We ran r²SCAN on MnCoGa in I4mm and found that its calculated Eg (insulating spin channel) is 0.70 eV.
When the niobium tungsten selenide Nb3WSe8 in No. 8 is calculated with r2SCAN+rVV10, the calculated Eg (insulating spin channel) is 0.22 eV.
We ran r2SCAN+rVV10 on the potassium cerium plutonium selenide K3Ce3PuSe8 in No. 166 and found that its calculated Eg (insulating spin channel) is 2.69 eV.
We ran r²SCAN on AgRu2(P2O7)2 in No. 2 and found that its calculated Eg (insulating spin channel) is 2.29 eV.
When Mn2P5O15 in No. 13 is calculated with r2SCAN+U, the calculated Eg (insulating spin channel) is 5.58 eV.
When the radium nickel protactinium oxide Ra2NiPaO6 in No. 225 is calculated with r2SCAN+U, the calculated Eg (insulating spin channel) is 3.78 eV.
When the silver manganese selenide AgMn4Se8 in No. 216 is calculated with r²SCAN, the calculated Eg (insulating spin channel) is 0.70 eV.
When Ruddlesden-Popper Sr3Co2O7 is calculated with r2SCAN+U, the calculated Eg (insulating spin channel) is 0.69 eV.
We ran r²SCAN on the barium zinc americium sulfide BaZnAm2S5 in No. 140 and found that its calculated Eg (insulating spin channel) is 2.73 eV.
When the copper manganese sulfide Cu3MnS4 in No. 121 is calculated with r²SCAN, the calculated Eg (insulating spin channel) is 1.82 eV.
When the rubidium plutonium vanadium sulfide Rb3Pu3VS8 in No. 166 is calculated with r2SCAN+rVV10, the calculated Eg (insulating spin channel) is 2.73 eV.
When the potassium uranium titanium selenide K2U2TiSe6 in No. 12 is calculated with r2SCAN+rVV10, the calculated Eg (insulating spin channel) is 2.52 eV.